compound, method, remark, hopping diffusion barrier in the easiest direction [eV]
isolated Co atom on Cu(100) precovered with 1/4 monolayer of I, PBEsol, not checked against measurements; the added element's arrangement is assumed, 0.732